(100) Ba6CaMg surface (No. 139), 9.5 Å film; DFT (PBEsol); work function 2.47 eV
Nb5Si3 (Fmmm), Zn substituting for Nb (site 3 of 3), 1 in 20; DFT (r2SCAN); lattice constant a 9.327 Å; lattice constant b 9.299 Å; lattice constant c 11.88 Å; mean distance from the doped site to its 11 nearest neighbours 2.890 Å; change in volume per atom -0.033 %
(11-20) Hf4InC2As surface (No. 187), 5.0 Å film; hybrid DFT (HSE06); density of states within about 0.2 eV of the Fermi level 0.326 states/eV per atom
Ge2SSe (Pmc21), sheet, 2 layers; DFT (LDA) (remark: doubtful); electron affinity 3.63 eV
TiTaNbRu3 (No. 99); DFT (PBEsol); energy of formation -0.42 eV/atom
ordered Sn0.2Si0.8 (No. 8), neutral antisite Sn on the Si sublattice (Sn_Si) (site 4 of 5), 30-atom cell, Sn-rich; DFT (r2SCAN); defect formation energy 0.49 eV
(11-20) NaCrSe2 surface (No. 160), 5.6 Å film; DFT (PBEsol); largest spin moment on one atom 2.978 μB
ordered WS1.5Se0.5 (No. 7); r²SCAN+D3(BJ); calculated band gap 1.13 eV
(110) MgYPdAg surface (No. 216), 21.6 Å film; DFT (LDA) (remark: doubtful: it includes the strain energy of another functional's geometry); surface energy 1.29 J/m2
CaPt2GaSi (P4/nmm), (100) surface, 4.1 Å film; TM (remark: doubtful: it includes the strain energy of another functional's geometry); surface energy 1.32 J/m2
TiMo5Ir2 (No. 115); SCAN+rVV10; density of states within about 0.4 eV of the Fermi level 0.903 states/eV per atom
ordered Ga0.625Al0.375Se0.875S0.125 (No. 156); rVV10; elastic constant C13 11.90 GPa; elastic constant C33 38.78 GPa; elastic constant C44 8.35 GPa; Poisson's ratio (Hill average) 0.267